DFT results

r2SCAN on HSE06 geometries gives the complex formed by a C substitutional on B and N on the B site (C<sub>B</sub>–N<sub>B</sub>) in h-BN (at the measured lattice, charge 0, spin 1/2, about C1 symmetry, nucleus: B with 3 N at 1.43 to 1.44 Å, 2.42 Å from the atom with the most spin, the lower in isotropic coupling's size of 2 such) (remark: in a test radical the isotropic part was over 25% off the all-electron value) an a<sub>iso</sub>(¹¹B) of 15.6 MHz and an axial part b of the boron-11 hyperfine tensor (where A∥ = a + 2b) of 2.33 MHz.